DFT results

Formula  Space group  System  Functional  Remark  Result
Zn0.25Cu0.75WO4  P2/c  random alloy  r2SCAN meta-GGA  The cell didn't keep the structure that is given, since it was strained by 6%, so its values are those of a distorted form  average Zn–O bond length 2.14 Å; average Cu–O bond length 2.11 Å
Cd0.625Ti0.375S  P63mc  random alloy  r2SCAN+rVV10  The cell didn't keep the structure that is given, since its atoms moved up to 1.2 Å from their sites, so its values are those of a distorted form  average Cd–S bond length 2.58 Å; average Ti–S bond length 2.44 Å
Sc$_{0.767}$Pb$_{0.233}$Se  Imm2  substitutionally disordered alloy  r2SCAN+rVV10  The cell didn't keep the structure that is given, since its atoms moved up to 3.8 Å from their sites and it was strained by 18%, so its values are those of a distorted form  average Pb–Se bond length 4.76 Å; average Sc–Se bond length 4.23 Å
Pd$_{0.367}$Hg$_{0.633}$Se  F$\bar{4}$3m  substitutionally disordered alloy  r2SCAN+rVV10  The cell didn't keep the structure that is given, since its atoms moved up to 1.7 Å from their sites and it was strained by 10%, so its values are those of a distorted form  average Hg–Se bond length 2.74 Å; average Pd–Se bond length 2.49 Å
Ge$_{0.743}$Pb$_{0.257}$Te  Fm$\bar{3}$m  substitutionally disordered alloy  r2SCAN+rVV10  The cell didn't keep the structure that is given, since the atoms of one kind of site moved 0.17 Å together, so its values are those of a distorted form  average Pb–Te bond length 3.20 Å; average Ge–Te bond length 3.07 Å
B$_{0.367}$Ga$_{0.633}$N  P6$_3$mc  substitutionally disordered alloy  r2SCAN meta-GGA  The cell didn't keep the structure that is given, since its atoms lie 0.28 Å (rms) from their sites, so its values are those of a distorted form  average Ga–N bond length 1.93 Å; average B–N bond length 1.68 Å
Sr0.5Ba0.5Bi2Ta2O9  I4/mmm  random alloy  r2SCAN meta-GGA  The cell didn't keep the structure that is given, since the atoms of one kind of site moved 0.47 Å together, so its values are those of a distorted form  average Sr–O bond length 2.76 Å; average Ba–O bond length 2.80 Å
Zn0.629Sn0.371Se  F-43m  random alloy  r2SCAN meta-GGA  The cell didn't keep the structure that is given, since its atoms moved up to 2.2 Å from their sites, so its values are those of a distorted form  average Zn–Se bond length 2.48 Å; average Sn–Se bond length 2.96 Å
V2O4.875Te0.125  Pmmn  random alloy  r2SCAN+rVV10  The cell didn't keep the structure that is given, since its atoms moved up to 2.7 Å from their sites, so its values are those of a distorted form  average V–O bond length 1.84 Å; average V–Te bond length 3.66 Å
Au$_{0.75}$Ta$_{0.25}$  Im$\bar{3}$m  substitutionally disordered alloy  r2SCAN meta-GGA  The cell didn't keep the structure that is given, since its atoms lie 0.41 Å (rms) from their sites and it was strained by 12%, so its values are those of a distorted form  average Ta–Ta bond length 2.89 Å; average Ta–Au bond length 2.89 Å; average Au–Au bond length 2.92 Å
Cd0.625Pd0.375Se  P63mc  random alloy  r2SCAN+rVV10  The cell didn't keep the structure that is given, since its atoms moved up to 1.2 Å from their sites, the atoms of one kind of site moved 0.47 Å together and it was strained by 12%, so its values are those of a distorted form  average Cd–Se bond length 2.67 Å; average Pd–Se bond length 2.50 Å
Ta$_2$O$_{4.667}$Se$_{0.333}$  C2/c  substitutionally disordered alloy  r2SCAN meta-GGA  The cell didn't keep the structure that is given, since its atoms moved up to 0.9 Å from their sites, so its values are those of a distorted form  average Ta–O bond length 2.02 Å; average Ta–Se bond length 2.51 Å
Mg1.238Pd0.762Si  Fm-3m  random alloy  r2SCAN meta-GGA  The cell didn't keep the structure that is given, since its atoms moved up to 1.2 Å from their sites, so its values are those of a distorted form  average Mg–Si bond length 2.76 Å; average Pd–Si bond length 2.60 Å
Zn$_{0.267}$Pb$_{0.733}$Te  Fm$\bar{3}$m  substitutionally disordered alloy  r2SCAN+rVV10  The cell didn't keep the structure that is given, since its atoms moved up to 1.1 Å from their sites, so its values are those of a distorted form  average Pb–Te bond length 3.26 Å; average Zn–Te bond length 3.15 Å
Y$_{0.767}$Pb$_{0.233}$Te  Fm$\bar{3}$m  substitutionally disordered alloy  r2SCAN+rVV10  The cell didn't keep the structure that is given, since its atoms moved up to 2.3 Å from their sites, the atoms of one kind of site moved 0.50 Å together and it was strained by 5%, so its values are those of a distorted form  average Pb–Te bond length 3.72 Å; average Y–Te bond length 3.21 Å
Rh$_{0.5}$Sb$_{1.5}$Se$_3$  Pnma  substitutionally disordered alloy  r2SCAN+rVV10  The cell didn't keep the structure that is given, since its atoms moved up to 1.2 Å from their sites, so its values are those of a distorted form  average Sb–Se bond length 2.89 Å; average Rh–Se bond length 2.59 Å